## non-crystalline In–Ga–Zn oxide with [In]:[Ga]:[Zn] = 1:2:1, O atom (bonded to 2 Ga and 1 Zn; 3.56 Å from the defect) at an O vacancy holding one H (charge +1; as H on metal; the missing O was bonded to 1 In and 2 Ga; nearest metals Ga at 1.8 Å, Ga at 2.2 Å, In at 3.3 Å, In at 3.4 Å and Ga at 3.5 Å)
HSE06 on r2SCAN geometries results
remark: such values missed their lab check; a learned potential made the glass
quadrupole coupling C_Q of ¹⁷O: 5.47 MHz

## slab model of the orthorhombic Pca21 Hf0.5Zr0.5O2 (111) surface (free-standing, 8 cation layers), polar c axis, alternating Hf/Zr planes, 4 × (O → 2 F) per 45 Å² surface cell on each side
r2SCAN+rVV10 results
remark: not checked against measurements
vacuum level at the polarization's positive face minus that at its negative face: -1.93 eV
change in ionisation energy from the bare film (from the bulk band edge, mean of both faces): 1.53 eV

## Cl on O's site in amorphous In-Ga-Zn oxide (In:Ga:Zn = 3:1:1), mean over sites
HISS results
remark: a learned potential made the glass; not checked against measurements; some of the neutral vacancies are shallow in r2SCAN, and may ionise in a larger cell
Fermi level, counted upwards from the conduction band minimum, at which the ion takes two electrons and parts into a neutral O vacancy and a distant ion (charge +1): 0.53 eV

## surface step SiH3CH3* → CH3* + SiH3* on Si-terminated C54-TiSi2(111) with a preadsorbed Si coverage of 8.8 nm⁻², A = 1.36 nm²
optB88-vdW//rev-vdW-DF2 results
remark: the same calculation in rev-vdW-DF2 missed its lab check on clean surfaces' barriers
activation barrier from the adsorbed reactant: 1.71 eV
reverse activation barrier from the separately adsorbed products: 2.22 eV
energy of the transition state relative to the gas-phase reactant: 1.33 eV

## H-terminated Ge(111) (one H per surface Ge atom), etch step (*Ge)2GeF2 + H2O(g) → (*Ge)GeF2(OH) + *GeH (H2O breaking the Ge-Ge back bond; once the site has reacted with 1 HF), in-plane cell area of 1.25 nm²
rev-vdW-DF2//r2SCAN+rVV10 results
remark: not checked against measurements
adsorption energy before reaction (negative if bound): -0.30 eV
reaction energy (from the separated reactants to the product): 0.26 eV

## hydroxylated monoclinic HfO2(001), with 7.6 bridging OH per nm², Hf atom (in C7H11HfN; bonded to N and 5 C, and to 3 O of the surface) of the adsorbed product of the step O-H* + O-Hf(C5H5)(NMe2)2* → (O)2Hf(C5H5)(NMe2)* + HNMe2 (earlier: HfCp(NMe2)3 binds at O-H and loses NMe2 as HNMe2), coverage 0.95 per nm²
r2SCAN+rVV10 results
remark: the product may have lower forms
bond length Hf-N: 2.24 Å
shortest bond length Hf-C: 2.52 Å
longest bond length Hf-C: 2.60 Å
shortest bond length Hf-O (to the surface): 2.00 Å
longest bond length Hf-O (to the surface): 2.06 Å
height above the adsorbate-free surface's top heavy atom: 1.0 Å

## interstitial N near the interface of HfO2/SiO2 on Si(001) (model 2), 0.3 Å into the amorphous SiO2 from interface 3, the second interface of SiO2 with HfO2, bonded to 1 Hf + 1 O + 1 Si at charge 0, bonded to 1 O + 2 Si at charge -1
HSE results
remark: one site in one model; one charge is only metastable; its depth differs with its charge; this method missed its lab check
transition level above valence band of Si (0/-1): -0.13 eV
transition level below conduction band of Si (0/-1): 1.26 eV
transition level above valence band of amorphous HfO2 (0/-1): 2.61 eV
transition level below conduction band of amorphous HfO2 (0/-1): 2.94 eV
transition level above valence band of amorphous SiO2 (0/-1): 3.46 eV
transition level below conduction band of amorphous SiO2 (0/-1): 4.01 eV

## the reaction AlH2(iPr-amd)* → AlH(iPr-amd)* + H* on Al-terminated NiAl(100), iPr-amd: N,N'-diisopropylacetamidinate
harmonic transition-state theory on optB88-vdW//rev-vdW-DF2 results
remark: the same calculation in rev-vdW-DF2 missed its lab check on barriers; the barrier may be far too high, as the path may not begin at the reactant's lowest pose
log10 of the forward rate constant in s⁻¹ (200 °C): 7.7
log10 of the forward rate constant in s⁻¹ (300 °C): 8.7
log10 of the forward rate constant in s⁻¹ (400 °C): 9.4
log10 of the backward rate constant in s⁻¹ (300 °C, per site at unit coverages): 6.5
log10 of the reaction probability per collision from the gas (300 °C): 0.0

## reaction Al(acac)Cl* → AlCl* + acac* on Al/Cu-terminated θ-CuAl2(101), acac: acetylacetonate
harmonic transition-state theory on optB88-vdW//rev-vdW-DF2 results
remark: the same calculation in rev-vdW-DF2 missed its lab check on barriers; DFT didn't follow the whole path
log10 of the forward rate constant in s⁻¹ (200 °C): 1.3
log10 of the forward rate constant in s⁻¹ (300 °C): 3.7
log10 of the forward rate constant in s⁻¹ (400 °C): 5.4
log10 of the backward rate constant in s⁻¹ (300 °C, per site at unit coverages): 9.2

## gaseous SiFI3, name: fluorotriiodosilane
G0W0@ωB97X-D3(BJ)//ωB97X-D3(BJ) results
binding energy of occupied level 7 (counted from the highest, with levels of like energy grouped): 16.4 eV
binding energy of occupied level 8 (counted from the highest, with levels of like energy grouped): 18.7 eV

## Mn-substituted wurtzite ZnO (16.7% cation-site substitution), zero external stress, random alloy modelled by one Zn40Mn8O48 SQS
HSE results
remark: not checked against measurements
longitudinal sound speed along c at open circuit: 6.39 km/s

## the reaction Rh(CH2CHCH2)(CO)2* → Rh(CO)2* + CH2CHCH2* on Al/Rh-terminated RhAl(110) precovered with 7.9 H per nm², 1.01 nm² cell
rev-vdW-DF2 results
remark: this method missed its lab check on clean surfaces' barriers; the surface itself rearranges; the layer rearranges into a higher form than its reference, and a lower one may exist
activation barrier from the adsorbed reactant: 1.88 eV
energy of the transition state relative to the gas-phase reactant: -0.35 eV
energy of the transition state less that on the clean surface, both relative to the gas: 2.07 eV